Calculated properties

amorphous InGaZnO4 quenched at 270 K/ps, In atom (bonded to 5 O; to 6 O without the defect; 2.43 Å from the defect) at an O vacancy (charge 0; the missing O was bonded to 1 In, 1 Ga and 1 Zn; nearest metals Ga at 1.6 Å, In at 2.4 Å, Zn at 2.5 Å, Zn at 2.8 Å and In at 3.0 Å) by LAK on r2SCAN geometries (remark: such values missed their lab check, which had only other elements; a learned potential made the glass; it may ionize in a larger cell; the sign means little, as η is near 1) => ¹¹⁵In C_Q 276 MHz